{"formula": "gas-phase dissociative ionization e⁻ + TiCp(OH) → Ti(OH) + Cp⁺ + 2 e⁻", "xc": "r2SCAN-D4//ωB97X-D3(BJ)", "remark": "not checked against measurements; a ground state's spin is unsure", "thermodynamic threshold energy at 0 K [eV]": 12.59}
{"formula": "tetragonal (P42/nmc) phase of ZrO₂ doped with Gd on 12.5% of cation sites, with 3.12% of the O sites vacant for charge compensation", "case": "clamped to the polar phase's (111) plane at 0% biaxial strain, in its own lowest orientation, one quasi-random Zr28Gd4O62 cell", "xc": "r2SCAN", "remark": "not checked against measurements; the tetragonal cell is distorted, and is tetragonal only on average", "shortest cell edge in the pseudocubic setting [Å]": 5.172, "length of the middle pseudocubic axis [Å]": 5.176, "longest pseudocubic lattice constant [Å]": 5.181}
{"formula": "a-In–Ga–Zn–O with cation ratio In:Ga:Zn = 5:1:6", "case": "O atom (bonded to 1 In, 2 Ga and 1 Zn; 3.96 Å from the defect) at interstitial H (charge -1; as a hydroxyl; nearest metals Zn at 2.3 Å, Zn at 2.4 Å, In at 2.7 Å, In at 2.7 Å and In at 3.1 Å)", "xc": "r2SCAN", "remark": "such values missed their lab check; a learned potential made the glass; metals trap two of the electrons, and in HSE06 such forms are almost never as stable as charge +1; includes a lasting rearrangement of the glass", "oxygen-17 quadrupolar coupling C_Q [MHz]": -2.60, "quadrupole asymmetry parameter η": 0.74}
{"formula": "Pt", "sg": "Fm3̄m", "case": "atomic H_ads on the (111) face, unreconstructed, with the A step (close-packed, with a square microfacet), on the vicinal (557) surface with terraces 13.6 Å wide, one H per 8.3 Å of step, with H at the step, in an fcc hollow, bonded to 2 Pt of the terrace and 1 Pt of the step's edge", "xc": "PBEsol", "vertical position with respect to the bulk-terminated step edge (positive upward) [Å]": 0.91, "lateral offset from the unrelaxed step edge toward the lower terrace [Å]": -1.78, "nearest H–Pt separation [Å]": 1.86}
{"formula": "GaN", "case": "B–Ga complex (B_Ga–Gaᵢ), charge +1, atom: B with 1 N at 1.27 Å and 4 Ga at 1.93 to 2.46 Å, part of the defect", "xc": "PBEsol ΔSCF on r2SCAN geometries", "remark": "such values missed their lab check, which had only other elements", "ΔEB(B 1s) relative to B_Ga (q = 0) [eV]": -1.01}
{"formula": "gaseous SiF(NHMe)", "case": "name: fluoro(methylamido)silicon", "xc": "binary-encounter-Bethe (BEB) theory on Hartree-Fock orbitals with an ωB97M-V threshold", "remark": "not checked against measurements", "electron-impact ionization rate constant (Maxwellian EEDF, Te = 2 eV) [m³/s]": 2.6e-16, "electron-impact ionization rate constant (Maxwellian EEDF, Te = 3 eV) [m³/s]": 1.9e-15, "electron-impact ionization rate constant (Maxwellian EEDF, Te = 5 eV) [m³/s]": 1.2e-14, "electron-impact ionization rate constant (Maxwellian EEDF, Te = 10 eV) [m³/s]": 5.9e-14}
{"formula": "Ge (Fd-3m) doped with 0.463 at.% substitutional Te (2.0×10²⁰ cm⁻³)", "case": "periodic array of neutral dopants, at the undoped r2SCAN lattice, no spin-orbit coupling, conduction band edge taken at L", "xc": "TASK on r2SCAN geometries", "remark": "not checked against measurements; its carriers are neither clearly free nor bound", "magnetic moment per dopant atom [μB]": 0.77, "Te local moment [μB]": 0.02, "magnetic moment on the atoms neighboring Te [μB]": 0.26}
{"formula": "bare W(110)", "case": "surface W atom (bonded to 10 W, and to C of the adsorbate; level with the adsorbate-free surface's top heavy atom) beside reacted SiMe2(NMe2)2 (split into C5H15N2Si (on W) and CH3 (on W)), coverage 0.88 per nm²", "xc": "r2SCAN ΔSCF on r2SCAN+rVV10 geometries", "remark": "its lab check passed, but had no case like this; other products may be lower", "W 4f7/2 core-level binding energy relative to EF (calibrated against one experimental peak) [eV]": 31.18, "W 4f7/2 relative binding energy (substrate line set to zero) [eV]": -0.21, "initial-state term of ΔEB(W 4f7/2) relative to the substrate line [eV]": -0.10, "W 4f7/2 final-state shift vs. the substrate line [eV]": -0.11}